DFT results

## AsIn4NP2 [P-4m2], Pmm2 order with 57% unlike pairs
DFT-PBEsol results
calculated band gap: 0.0 eV

## HfSSe5Sn2 [P3m1], -1.5% uniaxial strain along [1-100]
r2SCAN+D3(BJ) results
average electron effective mass: 0.41 m_0

## Al5CoGd [P4/mmm]
DFT-PBEsol results
ρ_calc: 4.919 g/cm^3
mean nearest-neighbor separation: 2.591 angstrom
unit-cell parameter a: 4.166 angstrom
c: 6.828 angstrom
average distance from the Al site to its first coordination shell: 2.862 angstrom

## Cu6Ge2InY6 [C2/m]
DFT-r2SCAN results
unit-cell parameter a: 8.287 angstrom
b: 13.43 angstrom
c: 5.514 angstrom
ρ_calc: 6.447 g/cm^3
mean nearest-neighbor separation: 2.688 angstrom
lattice angle β of the conventional cell: 99.57 °

## KNaBeGeCl6 [R3], +2% biaxial strain in the (0001) plane
DFT-r2SCAN results
cell volume per atom: 28 Å³/atom

## Cd2HgS4Zn [P1]
DFT-PBEsol results
cell volume per atom: 23 Å³/atom

## Ba2BiPbS6 [P4/mmm]
DFT-PBEsol results
E_f: -0.8 eV atom⁻¹

## Mo3Te2S2 [C2/m]
MACE-MPA-0 (machine-learned potential) results
remark: without LO-TO splitting
highest Γ-point phonon frequency: 325 cm^-1